Crystal; Space group; Method; me* [m₀]
Ba2GeF8; C2/m; r2SCAN; 0.65
Co3TeO8; P1; r2SCAN+U; 6.20
NaLiGa2Cl8; I-4m2; r2SCAN+rVV10; 0.53
ScRhZn₄; F-43m; r2SCAN; 1.50
La₅MnOs₃O₁₆; P-1; r2SCAN+U; 2.40
IrSbSe4; C2/m; r2SCAN+rVV10; 0.68
BiRuSe; P2₁/c; r2SCAN; 0.49
YCuW₂O₈; P2/c; r2SCAN; 3.30